Computed values

ZrNb2ReS8 (space group P3m1)
functional: rVV10
remark: without LO-TO splitting
top optical phonon: 380 cm-1

Al2 Ga1 P3 (space group Imm2), under an applied pressure of 8 GPa
functional: HSE06 hybrid DFT
calculated band gap: 2.13 eV

Ta2W3Ru2 (space group R-3m)
functional: r2SCAN meta-GGA
phonon-limited resistivity at 300 K: 55.9 μΩ cm

B2 Ge1 Mo6 (space group P312)
functional: PET-MAD-S 1.6 (machine-learned potential)
shear modulus (Hill average): 78.27 GPa
Young's modulus (Hill average): 210.7 GPa
highest zone-centre vibration of the computed cell: 732.7 cm⁻¹
energy of mixing from Mo2Ge and Mo2B in the P-31m structure: 166.1 meV/atom
Poisson's ratio (Hill average): 0.346
longitudinal speed of sound in a polycrystal: 6.273 km/s

Re1 Rh2 (space group Immm)
functional: r2SCAN meta-GGA
density of states within about 0.2 eV of the Fermi level: 0.827 states/eV per atom
mean Fermi velocity: 4.814 10⁵ m/s

SiC3N4 (space group Pm)
functional: GGA-PBEsol
static permittivity: 8.0

SnPt2S4Se2 (space group P3m1), -1.5% uniaxial strain along [1-100]
functional: HSE06+D3(BJ)
calculated smallest direct gap: 1.482 eV
energy relative to the unstrained cell: 2.172 meV/atom
uniaxial stress, positive in tension: -2.376 GPa

Pt1 Si1 Ti1 (space group F-43m), under an applied pressure of 3 GPa
functional: GGA-PBEsol
volume: 16.3 Å³/atom

C2 Mg2 Sc1 Sn2 Ti3 (space group Fmmm)
functional: SevenNet-0 (machine-learned potential)
energy of formation: -0.53 eV/atom

Ag2 Cd1 Pb1 S4 (space group I-42m)
functional: HSE06 hybrid DFT
calculated smallest direct gap: 0.601 eV
hole mass (harmonic mean over directions): 0.267 m_e

Br1 F4 N1 O1 (space group I4cm), under an applied pressure of 3 GPa
functional: DD-r2SCANH
calculated smallest direct gap: 4.931 eV

Al1 As2 Bi2 In3 (space group Fmm2)
functional: GGA-PBEsol
volume: 31.3 Å³/atom

Al4 N3 P1 (space group P-43m), (001) in-plane biaxial strain of +1.5%
functional: r2SCAN meta-GGA
volume: 12.7 Å³/atom

Al3 Co1 Ir1 Ni1 Zr3 (space group P-6)
functional: HSE06 hybrid DFT
remark: doubtful: it relaxed to a cell whose proportions differ from the given one's by over 8%
energy of formation: -0.75 eV/atom

Au1 Ca2 Zn3 (space group Cm)
functional: GGA-PBEsol
energy of formation: -0.44 eV/atom

Ga1 In1 Y1 Zr1 (space group F-43m)
functional: MACE-MPA-0 (machine-learned potential)
energy of formation: -0.35 eV/atom

Ca2 Cu1 Ir1 N2 (space group Pmmm)
functional: optB88-vdW
lowest optical phonon at the zone centre (negative if imaginary): 55.22 cm⁻¹

Ga1 Li1 O4 Zn2 (space group I-42m)
functional: GW (G₀W₀@HSE06)
calculated band gap: 4.39 eV

Ga2 Ge1 Mg1 N4 (space group Pm), using the MgAl2GeN4 cell parameters
functional: r2SCAN meta-GGA
calculated band gap: 2.33 eV

Ag2 As1 O8 P1 Sr2 (space group Amm2), under uniaxial strain of -2% in the [010] direction
functional: HSE06 hybrid DFT
calculated smallest direct gap: 4.108 eV

half-Heusler TiCoSb (space group F-43m), -1% uniaxial strain along [110]
functional: sX-LDA
calculated band gap: 0.51 eV

Fr3CsBr4Cl4 (space group Amm2)
functional: PET-MAD-S 1.6 (machine-learned potential)
volume: 40.9 Å³/atom

In5Al3As8 (space group Cm)
functional: r2SCAN meta-GGA
volume: 26.2 Å³/atom

Au2 Hg1 S3 Sn1 Te1 (space group Cm)
functional: GGA-PBEsol
volume: 25.6 Å³/atom

Be2 Bi3 P1 Si2 (space group C2)
functional: PET-OMat-S (machine-learned potential)
bulk modulus: 55 GPa

As1 O8 V1 Y2 (space group I-4m2)
functional: SCAN0
remark: doubtful: it includes the strain energy of another functional's geometry
energy of mixing from YVO4 and YAsO4 in the I41/amd structure: -0.140 meV/atom

Ge4 P4 Ru1 (space group P1), (001) in-plane biaxial strain of -1.5%
functional: r2SCAN meta-GGA
remark: without LO-TO splitting
top optical phonon: 429 cm-1

Cd1 Cu2 Mg1 O4 (space group R3m)
functional: GGA-PBEsol
net moment: 0.14 μB/atom

Ac1 Cs1 Se1 Te1 (space group R3m)
functional: BEEF-vdW
lowest optical phonon at the zone centre (negative if imaginary): 44.74 cm⁻¹

Si1 Y1 Zn1 (space group I4_1md)
functional: HSE06 hybrid DFT
elastic constant C33: 207.1 GPa
elastic constant C44: 63.84 GPa
Poisson's ratio (Hill average): 0.201
longitudinal speed of sound in a polycrystal: 5.934 km/s
transverse speed of sound in a polycrystal: 3.632 km/s
elastic Debye temperature: 441.3 K

C2 N2 Ti3 V1 (space group R-3m)
functional: HISS
density of states within about 0.2 eV of the Fermi level: 0.257 states/eV per atom

O6 Pb1 Sn2 Sr1 (space group Imm2)
functional: GGA-PBEsol
mean electron mass: 0.58 m_e